HISS predicts that the cubic CrH6Sc2(111) surface in Fm-3m, #225 (3.7 Å slab) has an electron affinity of 1.9 eV. DFT-HSE06 predicts that a Ni-for-vanadium substitution in rhombohedral N4TiVZr2 in R3m, #160 (1/4 substitution) (remark: doubtful: the cell isn't fully relaxed) has a density of states within about 0.4 eV of the Fermi level of 0.274 states/eV per atom. DFT-r2SCAN gives the rhombohedral Ir2PtSc4(10-11) surface in R-3m, #166 (7.7 Å slab) a work function of 2.9 eV. PBEsol+DMFT predicts that a Fe-for-Mn substitution in thortveitite-type Mn2O7P2 (1/8 substitution) (remark: not the ground state) has a largest lasting moment of a d shell in the paramagnet of 4.874 μB and a largest instantaneous moment of a d shell of 4.887 μB. DFT-HSE06 predicts that monoclinic Hf3O11Sr4Ti in Pm, #6 (remark: doubtful: it includes the strain energy of another functional's geometry) has a formation energy of -3.2 eV per atom. DFT-r2SCAN predicts that a neutral As vacancy in orthorhombic AsSc5Si2 in Fmmm, #69 (calculated in a cell of 32 atoms) has a mean outward shift of the defect site's first shell of neighbours of 0.023 Å and a largest shift of a host atom of 0.546 Å. r2SCAN+SOC gives the tetragonal La2Mg2NSb2(001) surface in I4/mmm, #139 (8.0 Å slab) a work function of 1.7 eV. DFT-r2SCAN predicts that tetragonal HfMoO4 in I4_1/amd, #141 has a largest spin moment on one atom of 1.447 μB.